Crystal & Symmetry & Case & Theory & Static dielectric constant \\
\hline
F$_4$HLi$_5$ & No. 166 & +3% equibiaxial strain in (0001), other strain components zero & DFT (r2SCAN) & 11.3 \\